CeCoGa (P-62m) by PBE -> magnetic moment 0.00 μB per atom
trigonal AgYSe2 (#164) by PBEsol -> magnetic moment 0.00 μB per atom
GeReF8 (Amm2) by r2SCAN+rVV10 -> density 5.70 g/cm³, cohesive energy 4.25 eV/atom
Gd6PdZn3 (Immm) by r2SCAN -> formation energy -0.34 eV per atom
tetragonal MgFeGe (#129) by PBE -> density 5.30 g/cm³, energy above competing phases 7 meV/atom, cohesive energy 3.57 eV/atom, states at Fermi level 0.27 per eV per atom
orthorhombic thallium monosulfide (#33) by r2SCAN -> density 6.69 g/cm³, energy above competing phases 46 meV/atom, cohesive energy 2.81 eV/atom; vs measured: TlS (tetragonal, I4/mcm): density 7.62 g/cm³
YPt2Al (Pnma) by r2SCAN -> magnetic moment 0.00 μB per atom
hexagonal GdOs3B2 (#191) by r2SCAN -> largest atomic moment 7.08 μB, magnetisation 0.97 T, size of the spin polarisation at Fermi level 5 %, lead of parallel spins over the best other order 16 meV per magnetic atom
rhombohedral AgCu(CN)2 (#166) by r2SCAN+rVV10 -> formation energy 0.44 eV per atom
orthorhombic Ba2BeAs2 (#72) by r2SCAN -> formation energy -1.10 eV per atom
BaMgMnGe2 (I-4m2) by r2SCAN -> formation energy -0.49 eV per atom
B2 cobalt monoaluminide (#221) by r2SCAN -> bulk modulus 177 GPa; vs measured: bulk modulus 162 GPa (CsCl type)
hexagonal KPt3Cu2 (#191) by r2SCAN -> density 12.02 g/cm³, cohesive energy 4.45 eV/atom, states at Fermi level 0.85 per eV per atom
tetragonal U5RuN3 (#123) by r2SCAN -> formation energy -0.98 eV per atom
tetragonal MgBeSe2 (#122) by the Bethe-Salpeter equation (on r2SCAN's bands) -> binding energy of the lowest singlet exciton by the Bethe-Salpeter equation 0.163 eV, separation of the lowest singlet from the first that isn't dark 163 meV
rhombohedral distrontium nitride (#166) by rev-vdW-DF2 -> calculated band gap of a free layer 0.00 eV